[r2SCAN + harmonic transition-state theory] Si dangling bond back-bonded to one Ge, one O and one Si near the interface of HfO2/SiO2 on Si0.5Ge0.5(001) pseudomorphically strained to Si, 0.4 Å into the Si0.5Ge0.5 from interface 4, the lower (001) face of Si0.5Ge0.5 against SiO2, total charge 0, reaction: Si• + H2O → Si-OH + H (remark: one path at one site in one model; the released atom ends up bonded, not free; more than one step, with one saddle converged; only H's modes are counted; no tunnelling; not checked against measurements): forward H/D kinetic isotope effect at 125 °C = 6.6, forward H/D kinetic isotope effect at 400 °C = 3.1, k_H/k_D for the reverse reaction at 125 °C = 2.9, k_H/k_D for the reverse reaction at 400 °C = 2.0
[r2SCAN + harmonic transition-state theory] near-interface O vacancy in HfO2/SiO2/strained Si0.75Ge0.25(001) (in-plane lattice constant of Si), 1.2 Å into the amorphous SiO2 from interface 1, the upper (001) face of Si0.75Ge0.25 against SiO2, total charge 0, reaction: Si-Si + H2O → Si-OH + H-Si (remark: one path at one site in one model; may include a change elsewhere in the stack; only H's modes are counted, with one too many at the saddle; no tunnelling; not checked against measurements): forward H/D kinetic isotope effect at 125 °C = 1.5, forward H/D kinetic isotope effect at 400 °C = 1.3, k_H/k_D for the reverse reaction at 125 °C = 0.7, k_H/k_D for the reverse reaction at 400 °C = 0.8
[r2SCAN + harmonic transition-state theory] Si-centred dangling bond with mixed Si₂Ge back-bonding near SiO2 on Si-strained Si0.75Ge0.25(110), 0.8 Å into the Si0.75Ge0.25 from interface 2, total charge 0, reaction: Si-H → bare Si + H in a nearby bond (remark: one path at one site in one model; more than one step, with one saddle converged; only H's modes are counted; no tunnelling; the same calculation in HSE06 missed its lab check): forward H/D kinetic isotope effect at 125 °C = 2.0, forward H/D kinetic isotope effect at 400 °C = 1.6
[r2SCAN + harmonic transition-state theory] V_O near the GeO2/Ge(001) interface, 1.9 Å into the amorphous GeO2 from interface 1, total charge 0, reaction: Ge-Ge + HF → Ge-F + H-Ge (remark: one path at one site in one model; an end point may not be fully relaxed; only H's modes are counted; no tunnelling; not checked against measurements): forward H/D kinetic isotope effect at 125 °C = 4.1, forward H/D kinetic isotope effect at 400 °C = 2.4
[r2SCAN + harmonic transition-state theory] silicon dangling bond back-bonded to three oxygen atoms near the interface of SiO2 with Si0.5Ge0.5(001) coherently strained to Si, 3.6 Å into the amorphous SiO2 from interface 2, total charge 0, reaction: Si-H + HF → Si-F + H2 (remark: one path at one site in one model; the reactants have a lower arrangement; only H's modes are counted; no tunnelling; not checked against measurements): forward H/D kinetic isotope effect at 125 °C = 3.5, forward H/D kinetic isotope effect at 400 °C = 2.3